{"formula": "Ba1 N2 Zr1", "sg": "P4/nmm, tetragonal", "case": "uniaxial strain ∥ [001]: -1.5%", "xc": "r²SCAN+rVV10", "hole effective mass mh* harmonically averaged over directions [m_0]": 0.534, "strain-induced change in total energy [meV atom⁻¹]": 1.523, "σ_uniaxial (tensile > 0) [GPa]": -1.690}
{"formula": "Mg2 O7 Sb2", "sg": "C2/m, monoclinic", "xc": "AK13", "remark": "doubtful", "hole effective mass mh* harmonically averaged over directions [m_0]": 5.786}
{"formula": "scandium(III) selenide (Sc2Se3)", "sg": "Fddd, orthorhombic", "case": "uniaxial strain ∥ [001]: +1.5%", "xc": "LDA", "hole effective mass mh* harmonically averaged over directions [m_0]": 0.333}
{"formula": "B1 Ga5 In1 P7", "sg": "R3m, rhombohedral", "xc": "r²SCAN", "remark": "doubtful: the gap is so narrow that the bands may be inverted", "hole effective mass mh* harmonically averaged over directions [m_0]": 0.350}
{"formula": "Cu3 K2 P2 Rb1", "sg": "R-3m, rhombohedral", "xc": "GGA-PBEsol", "hole effective mass mh* harmonically averaged over directions [m_0]": 0.742, "arithmetic mean of the Voigt and Reuss shear moduli [GPa]": 15.37, "modulus of elasticity (Hill average) [GPa]": 39.33, "elastic constant C11 [GPa]": 49.59, "elastic constant C12 [GPa]": 14.03}
{"formula": "boron phosphide (BP)", "sg": "P6_3/mmc, hexagonal", "case": "-0.75% biaxial strain parallel to (0001)", "xc": "r²SCAN+rVV10", "hole effective mass mh* harmonically averaged over directions [m_0]": 0.337, "strain-induced change in total energy [meV atom⁻¹]": 3.175, "avg. in-plane stress (+ = tension) [GPa]": -3.833}
{"formula": "C18H10F2N2", "sg": "P2_1/c, monoclinic", "xc": "r²SCAN+D3(BJ)", "remark": "doubtful", "hole effective mass mh* harmonically averaged over directions [m_0]": 6.191}
{"formula": "SrTiO3", "sg": "Amm2", "case": "on the lattice of BaTiO3", "xc": "GGA-PBEsol", "hole effective mass mh* harmonically averaged over directions [m_0]": 1.307}
{"formula": "ordered MgCu2Si0.5Ge0.5S3Se", "sg": "Cm, monoclinic", "case": "P = 5 GPa", "xc": "GGA-PBEsol", "hole effective mass mh* harmonically averaged over directions [m_0]": 0.505}
{"formula": "Hg1 Mg5 S4 Se2", "sg": "P3m1, trigonal", "case": "-4.5% biaxial strain parallel to (11-20)", "xc": "LDA", "hole effective mass mh* harmonically averaged over directions [m_0]": 0.487}
{"formula": "cubic calcium metasilicate perovskite", "xc": "PBEsol+D3", "hole effective mass mh* harmonically averaged over directions [m_0]": 0.849}
{"formula": "C7H6FN3O4S2", "sg": "P1, triclinic", "xc": "r²SCAN+D3(BJ)", "remark": "doubtful", "hole effective mass mh* harmonically averaged over directions [m_0]": 5.286}
{"formula": "Pt4P2O9", "sg": "Pnma", "xc": "r²SCAN", "hole effective mass mh* harmonically averaged over directions [m_0]": 1.628}
{"formula": "H2 Hf1 Se2", "sg": "C2/m, monoclinic", "xc": "rev-vdW-DF2", "hole effective mass mh* harmonically averaged over directions [m_0]": 0.263, "arithmetic mean of the Voigt and Reuss shear moduli [GPa]": 11.35, "modulus of elasticity (Hill average) [GPa]": 27.48, "Hill-averaged Poisson ratio": 0.211}
{"formula": "Cd3 Mg1 O6 Zn2", "sg": "Cm, monoclinic", "xc": "r²SCAN", "hole effective mass mh* harmonically averaged over directions [m_0]": 0.513}
{"formula": "Ca1 S4 W1", "sg": "P2/c, monoclinic", "xc": "r²SCAN", "hole effective mass mh* harmonically averaged over directions [m_0]": 0.657}